Simulation summary

We ran r²SCAN+rVV10 on C$_{4}$H$_{10}$BClN$_{2}$O (P-1, triclinic) and found that its electrons per atom (filled shells, C 2p) is 2.8, its band centre from the valence band top (filled shells, C 2p) is -4.21 eV, its electrons per atom (filled shells, H 1s) is 0.7, its band centre from the valence band top (filled shells, H 1s) is -4.32 eV, its electrons per atom (filled shells, B 2p) is 2.4 and its band centre from the valence band top (filled shells, B 2p) is -2.57 eV.
We ran r²SCAN+U+rVV10 on Ca3Fe2O5Br2 (I4/mmm) and found that its electrons per atom (filled shells, Fe 3d) is 5.7, its band centre from the valence band top (filled shells, Fe 3d) is -5.48 eV, its electrons per atom (filled shells, O 2p) is 5.3, its band centre from the valence band top (filled shells, O 2p) is -2.81 eV, its electrons per atom (filled shells, Br 4p) is 5.7 and its band centre from the valence band top (filled shells, Br 4p) is -2.24 eV.
We ran r2SCAN on MgHfAu$_{2}$ intermetallic (P4/mmm, tetragonal) and found that its electrons per atom (filled shells, Hf 5d) is 3.2, its band centre from the Fermi level (filled shells, Hf 5d) is -2.72 eV, its electrons per atom (filled shells, Au 5d) is 9.6 and its band centre from the Fermi level (filled shells, Au 5d) is -5.28 eV.
When NaGe$_{6}$As$_{6}$ (C2/m, monoclinic) is calculated with r2SCAN, the electrons per atom (filled shells, Ge 4s) is 1.4, the band centre from the Fermi level (filled shells, Ge 4s) is -9.99 eV, the electrons per atom (filled shells, Ge 4p) is 2.5, the electrons per atom (filled shells, As 4s) is 1.7, the band centre from the Fermi level (filled shells, As 4s) is -11.78 eV and the electrons per atom (filled shells, As 4p) is 3.5.
We ran r²SCAN+U on lanthanum nickel palladium oxide (La$_{2}$NiPdO$_{6}$) (P2$_{1}$/c, monoclinic) and found that its electrons per atom (filled shells, Pd 4d) is 7.9, its band centre from the valence band top (filled shells, Pd 4d) is -3.63 eV, its electrons per atom (filled shells, O 2p) is 4.9 and its band centre from the valence band top (filled shells, O 2p) is -2.47 eV.
When C3H5CdCl3N2 (C2/c) is calculated with r²SCAN+rVV10, the electrons per atom (filled shells, Cd 4d) is 10, the band centre from the valence band top (filled shells, Cd 4d) is -6.43 eV, the electrons per atom (filled shells, C 2p) is 2.8, the band centre from the valence band top (filled shells, C 2p) is -4.76 eV, the electrons per atom (filled shells, N 2p) is 3.3 and the band centre from the valence band top (filled shells, N 2p) is -6.47 eV.
We ran r2SCAN on Hg2PuO5 (C2/c) and found that its electrons per atom (filled shells, O 2p) is 4.6 and its band centre from the valence band top (filled shells, O 2p) is -2.84 eV.
We ran r2SCAN on ScAl(BO3)2 (R-3) and found that its electrons per atom (filled shells, Sc 3d) is 1.1, its band centre from the valence band top (filled shells, Sc 3d) is -3.00 eV, its electrons per atom (filled shells, Al 3p) is 0.7, its band centre from the valence band top (filled shells, Al 3p) is -4.50 eV, its electrons per atom (filled shells, B 2p) is 1.0 and its band centre from the valence band top (filled shells, B 2p) is -4.57 eV.
When lanthanum copper germanide (LaCu$_{6}$Ge$_{2}$) (P4/mmm, tetragonal) is calculated with r2SCAN, the electrons per atom (filled shells, La 5d) is 2.3, the band centre from the Fermi level (filled shells, La 5d) is -2.70 eV, the electrons per atom (filled shells, La 4f) is 0.2, the band centre from the Fermi level (filled shells, La 4f) is -2.04 eV, the electrons per atom (filled shells, Cu 3d) is 9.8 and the band centre from the Fermi level (filled shells, Cu 3d) is -3.15 eV.
When Ca$_{2}$NiCu$_{3}$Ga$_{4}$ intermetallic (P-4m2, tetragonal) is calculated with r2SCAN, the electrons per atom (filled shells, Ni 3d) is 8.9, the band centre from the Fermi level (filled shells, Ni 3d) is -1.75 eV, the electrons per atom (filled shells, Cu 3d) is 9.7, the band centre from the Fermi level (filled shells, Cu 3d) is -3.39 eV, the electrons per atom (filled shells, Ga 4s) is 1.4 and the band centre from the Fermi level (filled shells, Ga 4s) is -6.41 eV.
We ran r2SCAN on Sc4MoAl3 (I4/mmm) and found that its electrons per atom (filled shells, Sc 3d) is 1.9, its band centre from the Fermi level (filled shells, Sc 3d) is -1.36 eV, its electrons per atom (filled shells, Mo 4d) is 5.6, its band centre from the Fermi level (filled shells, Mo 4d) is -0.96 eV, its electrons per atom (filled shells, Al 3p) is 2.5 and its band centre from the Fermi level (filled shells, Al 3p) is -2.02 eV.
When BaMg$_{2}$Sn$_{2}$ intermetallic (P4/nmm, tetragonal) is calculated with r2SCAN, the electrons per atom (filled shells, Ba 5p) is 6.0, the band centre from the Fermi level (filled shells, Ba 5p) is -14.20 eV, the electrons per atom (filled shells, Sn 5s) is 1.7, the band centre from the Fermi level (filled shells, Sn 5s) is -7.45 eV, the electrons per atom (filled shells, Sn 5p) is 4.0 and the band centre from the Fermi level (filled shells, Sn 5p) is -2.16 eV.
When PbGe$_{3}$Se$_{4}$ (Pm, monoclinic) is calculated with r²SCAN+rVV10, the electrons per atom (filled shells, Pb 6s) is 1.9, the band centre from the valence band top (filled shells, Pb 6s) is -7.49 eV, the electrons per atom (filled shells, Pb 6p) is 1.7, the electrons per atom (filled shells, Ge 4s) is 1.8, the band centre from the valence band top (filled shells, Ge 4s) is -7.02 eV and the electrons per atom (filled shells, Ge 4p) is 2.0.
We ran r²SCAN+rVV10 on rubidium thorium uranium sulfide (Rb$_{2}$ThUS$_{6}$) (P2$_{1}$/c, monoclinic) and found that its electrons per atom (filled shells, U 5f) is 2.8, its band centre from the valence band top (filled shells, U 5f) is -1.52 eV, its electrons per atom (filled shells, S 3p) is 4.5 and its band centre from the valence band top (filled shells, S 3p) is -1.83 eV.
When Lu3CmS6 (P21/m) is calculated with r2SCAN, the electrons per atom (filled shells, S 3p) is 4.7 and the band centre from the valence band top (filled shells, S 3p) is -2.40 eV.
When MnP-type nickel monosilicide is calculated with r2SCAN, the electrons per atom (filled shells, Ni 3d) is 8.9, the band centre from the Fermi level (filled shells, Ni 3d) is -3.09 eV, the electrons per atom (filled shells, Si 3p) is 2.9 and the band centre from the Fermi level (filled shells, Si 3p) is -4.78 eV.
When Sr$_{2}$Au$_{4}$Zn$_{3}$Sn intermetallic (P-4m2, tetragonal) is calculated with r2SCAN, the electrons per atom (filled shells, Au 5d) is 9.8, the band centre from the Fermi level (filled shells, Au 5d) is -4.87 eV, the electrons per atom (filled shells, Zn 3d) is 10, the band centre from the Fermi level (filled shells, Zn 3d) is -7.53 eV, the electrons per atom (filled shells, Sn 5s) is 1.7 and the band centre from the Fermi level (filled shells, Sn 5s) is -7.50 eV.
When tantalum tungsten sulfide (TaWS$_{4}$) (Cmm2, orthorhombic) is calculated with r²SCAN+rVV10, the electrons per atom (filled shells, Ta 5d) is 3.9, the electrons per atom (filled shells, W 5d) is 4.9, the band centre from the Fermi level (filled shells, W 5d) is -3.21 eV, the electrons per atom (filled shells, S 3p) is 4.4 and the band centre from the Fermi level (filled shells, S 3p) is -3.36 eV.
When C$_{10}$H$_{12}$Br$_{2}$O$_{4}$ (P2$_{1}$/c, monoclinic) is calculated with r²SCAN+rVV10, the electrons per atom (filled shells, C 2p) is 2.7, the band centre from the valence band top (filled shells, C 2p) is -4.65 eV, the electrons per atom (filled shells, H 1s) is 0.7, the band centre from the valence band top (filled shells, H 1s) is -5.05 eV, the electrons per atom (filled shells, O 2p) is 4.5 and the band centre from the valence band top (filled shells, O 2p) is -3.35 eV.
We ran r2SCAN on AuSbO$_{4}$ (Cc, monoclinic) and found that its electrons per atom (filled shells, O 2p) is 5.0 and its band centre from the valence band top (filled shells, O 2p) is -3.57 eV.
When CoPt$_{9}$Ga$_{2}$ intermetallic (P4/mmm, tetragonal) is calculated with r2SCAN, the electrons per atom (filled shells, Ga 4p) is 2.1 and the band centre from the Fermi level (filled shells, Ga 4p) is -5.03 eV.
We ran r2SCAN on Sr2AgIn7 (P-4m2) and found that its electrons per atom (filled shells, Ag 4d) is 9.8, its band centre from the Fermi level (filled shells, Ag 4d) is -4.91 eV, its electrons per atom (filled shells, In 5s) is 1.1, its band centre from the Fermi level (filled shells, In 5s) is -5.90 eV, its electrons per atom (filled shells, In 5p) is 2.4 and its band centre from the Fermi level (filled shells, In 5p) is -2.87 eV.
When C$_{16}$H$_{13}$BrOS (Cc, monoclinic) is calculated with r²SCAN+rVV10, the electrons per atom (filled shells, C 2p) is 2.8, the band centre from the valence band top (filled shells, C 2p) is -5.23 eV, the electrons per atom (filled shells, H 1s) is 0.7, the band centre from the valence band top (filled shells, H 1s) is -6.13 eV, the electrons per atom (filled shells, O 2p) is 4.6 and the band centre from the valence band top (filled shells, O 2p) is -3.38 eV.
When In$_{2}$Sn$_{4}$Bi intermetallic (Cmmm, orthorhombic) is calculated with r2SCAN, the electrons per atom (filled shells, In 5s) is 1.3, the band centre from the Fermi level (filled shells, In 5s) is -4.71 eV, the electrons per atom (filled shells, In 5p) is 1.7, the band centre from the Fermi level (filled shells, In 5p) is -3.62 eV, the electrons per atom (filled shells, Sn 5s) is 1.7 and the band centre from the Fermi level (filled shells, Sn 5s) is -6.54 eV.
We ran r2SCAN on Sr$_{2}$Ti$_{6}$O$_{11}$N$_{2}$ (Cm, monoclinic) and found that its electrons per atom (filled shells, Ti 3d) is 2.0, its band centre from the valence band top (filled shells, Ti 3d) is -3.54 eV, its electrons per atom (filled shells, O 2p) is 5.0, its band centre from the valence band top (filled shells, O 2p) is -3.11 eV, its electrons per atom (filled shells, N 2p) is 4.1 and its band centre from the valence band top (filled shells, N 2p) is -1.67 eV.
When potassium sodium copper arsenide (KNa$_{3}$Cu$_{2}$As$_{2}$) (Pm, monoclinic) is calculated with r2SCAN, the electrons per atom (filled shells, As 4p) is 4.6 and the band centre from the valence band top (filled shells, As 4p) is -1.81 eV.
We ran r2SCAN on HfZnGa intermetallic (Imma, orthorhombic) and found that its electrons per atom (filled shells, Ga 4p) is 2.8 and its band centre from the Fermi level (filled shells, Ga 4p) is -3.77 eV.
We ran r2SCAN on zinc manganese tin sulfide (ZnMnSnS$_{4}$) (Imma, orthorhombic) and found that its electrons per atom (filled shells, Zn 3d) is 10, its band centre from the Fermi level (filled shells, Zn 3d) is -7.36 eV, its electrons per atom (filled shells, Mn 3d) is 5.3, its band centre from the Fermi level (filled shells, Mn 3d) is -2.94 eV, its electrons per atom (filled shells, Sn 5s) is 1.2 and its band centre from the Fermi level (filled shells, Sn 5s) is -9.06 eV.
When Ni$_{4}$Pt$_{3}$ intermetallic (I4/mmm, tetragonal) is calculated with r2SCAN, the electrons per atom (filled shells, Ni 3d) is 8.7, the band centre from the Fermi level (filled shells, Ni 3d) is -2.08 eV, the electrons per atom (filled shells, Pt 5d) is 9.0 and the band centre from the Fermi level (filled shells, Pt 5d) is -3.54 eV.
We ran r2SCAN on hafnium zirconium silicide (HfZr$_{3}$Si$_{4}$) (Pm, monoclinic) and found that its electrons per atom (filled shells, Hf 5d) is 3.3, its band centre from the Fermi level (filled shells, Hf 5d) is -2.59 eV, its electrons per atom (filled shells, Zr 4d) is 3.3, its band centre from the Fermi level (filled shells, Zr 4d) is -2.42 eV, its electrons per atom (filled shells, Si 3p) is 2.9 and its band centre from the Fermi level (filled shells, Si 3p) is -3.84 eV.
We ran r2SCAN on Y3NiIn3Sn2 (P-62m) and found that its electrons per atom (filled shells, Y 4d) is 2.1, its band centre from the Fermi level (filled shells, Y 4d) is -2.32 eV, its electrons per atom (filled shells, Ni 3d) is 8.9, its band centre from the Fermi level (filled shells, Ni 3d) is -1.97 eV, its electrons per atom (filled shells, In 5s) is 1.1 and its band centre from the Fermi level (filled shells, In 5s) is -6.17 eV.
We ran r2SCAN on TmPtGa intermetallic (Pnma, orthorhombic) and found that its electrons per atom (filled shells, Tm 5d) is 2.0, its band centre from the Fermi level (filled shells, Tm 5d) is -3.01 eV, its electrons per atom (filled shells, Pt 5d) is 8.9, its band centre from the Fermi level (filled shells, Pt 5d) is -3.81 eV, its electrons per atom (filled shells, Ga 4s) is 1.2 and its band centre from the Fermi level (filled shells, Ga 4s) is -6.96 eV.